First-principles data

Q: What does r2SCAN+rVV10 give for bis(acetylacetonato)dicarbonylruthenium adsorbed on bare Co(0001) (1.47 nm² cell) (remark: crowded by its periodic images; the adsorbed molecule has a nearly broken bond)?
A: The closest approach of the molecule's C to any surface Co atom is 1.96 Å, the closest approach of the molecule's Ru to any surface Co atom is 2.59 Å, the closest approach of the molecule's O to any surface Co atom is 2.04 Å, the percentage elongation of the most stretched Ru-O bond of the adsorbate is 110 % and the net Bader charge of the adsorbed molecule is -2.01 e.